First-principles data

An O atom (of a hydroxyl; neighbours In at 2.26 Å (which has 6 O), In at 2.32 Å (5 O), In at 2.41 Å (6 O); H at 0.990 Å; 0.99 Å from the defect) at interstitial H (charge +1; as a hydroxyl; nearest metals In at 2.6 Å, In at 2.7 Å, In at 2.9 Å, In at 3.0 Å and In at 3.2 Å) in amorphous indium-zinc oxide (5:1 In:Zn) was studied in r2SCAN (remark: such values missed their lab check; a learned potential made the glass; the sign means little, as η is near 1), where its ¹⁷O C_Q equals -4.67 MHz and its quadrupolar asymmetry equals 0.93. Within RPBE//rev-vdW-DF2, *CHCHCHC → *CCHCHC + *H over Ru(0001) (remark: not checked against measurements) is found to have a reaction energy for separately adsorbed reactants and products of -0.23 eV. an intermediate of the gas-phase silylation RhCl(CO)2 + Si2H6 → Rh(SiH3)(CO)2 + SiH3Cl (singlet, whose only reacting bonds are the old Rh-Cl and the new Rh-Si, off the path) was studied in PBE0-D3(BJ)//ωB97X-D3(BJ) (remark: not checked against measurements), where its enthalpy relative to the separated reactants at 298 K equals -120.3 kJ mol⁻¹. one Kr atom on free-standing graphene with a six-atom hole (one ring) whose 6 rim atoms each carry one H was studied in RPBE-D3(0) on r²SCAN+rVV10 geometries (remark: r2SCAN+rVV10 missed its lab check on the few such cases measured; partly strain, at r2SCAN+rVV10's lattice constant), where its energy at the translocation transition state relative to the isolated gas species and membrane equals 2.73 eV and its ΔE‡ for passage through the sheet from the physisorption well equals 2.87 eV. The reaction O-H* + HfCp(NMe2)3 → O-Hf(C5H5)(NMe2)2* + HNMe2 (HfCp(NMe2)3 = (cyclopentadienyl)tris(dimethylamido)hafnium) at a full inhibitor layer of trichloro(propyl)silane (bound by Si(nPr)Cl3 + H* → SiC3H7Cl2* + HCl; 2.5 per nm²) on amorphous HfO$_2$ with 6.7 OH per 100 Å² of surface (cell footprint 1.19 nm², gas pressure set to 10 Pa) was studied in transition-state theory on optB88-vdW//r²SCAN+rVV10 (remark: not checked against measurements; a higher saddle may lie on the way; a spectator ligand has slipped on or left its metal; an unconfirmed saddle; one patch of a glass that a learned potential made; with estimated vibrations), where its log10 of the net rate per site in s⁻¹ at 150 °C, for this reaction in the absence of competing ones equals -26.6, its log10 of the net rate per site in s⁻¹ at 250 °C, for this reaction in the absence of competing ones equals -22.9 and its log10 of the net rate per site in s⁻¹ at 350 °C, for this reaction in the absence of competing ones equals -20.4. Within PBEsol, rock salt AlN with Zn on 2.08% of the cation sites and O on 2.08% of the anion sites (stress-free, one quasi-random Al47ZnN47O cell) (remark: the same calculation in r2SCAN+rVV10 missed its lab check) is found to have a total energy difference with respect to the wurtzite phase of 219.9 meV per formula unit. Within a mean-field microkinetic model on RPBE//rev-vdW-DF2 (worse than guessing on published processes), thermal ALD of IrAl on Al/Ir-terminated IrAl(110) from IrCp(CO)2, then Al(C2H5)3 (doses: 10 Pa for 2 s then 100 Pa for 10 s, with 5 s purges) (remark: this model missed its lab check; the model has no sink for the precursor's carbon, so any that stays limits growth; no growth of IrAl, with solid C favoured; that may be false, as this functional puts deposition too far uphill) is found to have a net Al GPC at 400 °C of 0.00 atoms/nm² and a net Ir GPC at 400 °C of 0.00 atoms/nm². Within binary-encounter-Bethe (BEB) theory on Hartree-Fock orbitals with an ωB97M-V threshold, gaseous SnCl3(OPh) (name: trichloro(phenoxo)tin) (remark: not checked against measurements) is found to have a peak electron-impact TICS of 24.7 Å² and an electron impact energy at maximum σ$_{ion}$ of 75 eV. Within LAK on r²SCAN geometries, a Zn atom (bonded to 4 O; 3.94 Å from the defect) at interstitial H (charge -1; as a hydroxyl; nearest metals Ga at 2.5 Å, Zn at 2.8 Å, In at 2.9 Å, Ga at 3.0 Å and Zn at 3.3 Å) in amorphous phase of In-Ga-Zn-O with 1:1:2 cation stoichiometry (remark: such values missed their lab check; a learned potential made the glass; metals trap two of the electrons, and in HSE06 such forms are almost never as stable as charge +1; includes a lasting rearrangement of the glass) is found to have a ⁶⁷Zn quadrupolar coupling constant C_Q of -29.4 MHz. Within r²SCAN with HSE06 band edges + a hydrogenic model with r²SCAN's band mass, Br$_{\mathrm{N}}$ in wurtzite GaN (remark: the host's gap may be too narrow) is found to have a double donor level (+/2+) above E$_v$ of 3.10 eV, a double donor level (+/2+) below E$_c$ of 0.11 eV, a donor level (0/+) above E$_v$ of 3.19 eV and a donor level (0/+) below E$_c$ of 0.03 eV. An O atom (bonded to 2 In and 1 Ga; 2.37 Å from the defect) at interstitial H (charge +1; as a hydroxyl; nearest metals Ga at 2.4 Å, Zn at 2.6 Å, Ga at 3.2 Å, In at 3.2 Å and Ga at 3.4 Å) in underdense amorphous InGaZnO$_4$ of density 4.75 g/cm³ was studied in LAK on r²SCAN geometries (remark: such values missed their lab check; a learned potential made the glass; includes a lasting rearrangement of the glass; the sign means little, as η is near 1), where its ¹⁷O C_Q equals 3.88 MHz. Within r²SCAN with spin–orbit coupling, B2 RhAl (Pm-3m) (remark: not checked against measurements) is found to have an EPC constant λ of 0.116, a transport e-ph coupling strength λ$_{tr}$ of 0.101 and a logarithmically averaged phonon energy ħω_log of 21.2 meV. Within ωB97M-V//r²SCAN+rVV10, the reaction Si(nBu)(OH)3 → C4H11O3Si* + H* (by O-H scission; Si(nBu)(OH)3 = butyltrihydroxysilane) on amorphous Al$_2$O$_3$ with 7.2 OH per 100 Å² of surface (in-plane cell area 1.11 nm²) (remark: r2SCAN+rVV10 missed its lab check on barriers; crowded by its periodic images; one patch of a glass that a learned potential made; the slab has a lower form) is found to have a barrier height measured from the adsorbed state of 0.70 eV and an apparent barrier (transition state vs. separated reactants) of -1.32 eV. Within PBE0-D3(BJ) on r²SCAN+rVV10 geometries, one H2O molecule in SiOCN glass (H atomic fraction 11%, model stoichiometry Si$_{40}$O$_{40}$N$_{18}$C$_{10}$H$_{14}$) (lowest-energy site in one cell, centered 2.21 Å from the nearest atom of the pristine glass, shortest contact H–O 1.85 Å) (remark: not checked against measurements; the glass is a bond-switching model; for the intact gas, which may also react with the glass) is found to have an energy of solution from the gas phase (negative if energetically favourable) of -0.74 eV. Within LAK ΔSCF on r²SCAN geometries, a Ga atom (neighbours O at 1.86, 1.87, 1.93, 1.98 and 2.05 Å; nearest metal In at 3.00 Å) in amorphous phase of In-Ga-Zn-O with 3:1:1 cation stoichiometry (quenched sample no. 2, free of defects) (remark: not checked against measurements; a learned potential made the glass) is found to have a core-electron binding energy shift ΔCEBE of Ga 2p from the Ga mean in the defect-free film of -0.26 eV. the reaction Ir(MeCp)(cod)(g) + 9/2 CH3CH(CH3)OH(g) → Ir(s) + 9/2 CH3C(CH3)O(g) + 7 C2H4(g) (cod: 1,5-cyclooctadiene) was studied in r²SCAN+rVV10//rev-vdW-DF2 (remark: this method missed its lab check, putting depositions too far uphill), where its electronic contribution to the reaction energy equals 5.58 eV, its ΔG at 200 °C with each gas at 1 bar equals -0.55 eV, its ΔG at 300 °C with each gas at 1 bar equals -1.67 eV and its ΔG at 400 °C with each gas at 1 bar equals -2.79 eV.